[r2SCAN+rVV10] C7HClKNO4 in P21/c: hole mass (at 3° from c) = 6.5 m_e, hole mass (along b) = 6.8 m_e, hole mass (at 3° from the normal to the bc plane) = 42 m_e
[r²SCAN] Ag2As3Se6 in C2/m: unscreened plasma energy of free electrons = 3.13 eV, least unscreened plasma energy over polarisations = 2.40 eV, lowest plasmon = 18.12 eV, sunlight absorbed by an opaque piece = 50 %, daylight through a 10 nm film = 15 %, width of hyperbolic range = 0.00 eV
[r2SCAN+rVV10] C7H15NaO7Te in P21: distance to the next valence band = 0.00 eV
[HSE] sodium uranium neptunium nitride (Na3U2NpN6) in C2/m: theoretical band gap = 1.41 eV
[r²SCAN] thulium zinc germanide (Tm4Zn5Ge6) in Cmc21: interband ε2 (0.5 eV) = 37, interband ε2 (0.75 eV) = 25, interband ε2 (1 eV) = 20, interband ε2 (1.25 eV) = 16, interband ε2 (1.5 eV) = 18, interband ε2 (2 eV) = 23
[HSE] CaNiIO6 in P312: theoretical band gap = 2.20 eV
[HSE] C26H34N4 in P-1: theoretical band gap = 2.32 eV
[r²SCAN] hafnium aluminum boride (Hf2AlB6) in P6/mmm: electrons per atom (filled shells, Hf 5d) = 3.1, band centre from the Fermi level (filled shells, Hf 5d) = -4.23 eV, electrons per atom (filled shells, Al 3p) = 1.4, band centre from the Fermi level (filled shells, Al 3p) = -7.62 eV, electrons per atom (filled shells, B 2p) = 2.6, band centre from the Fermi level (filled shells, B 2p) = -5.35 eV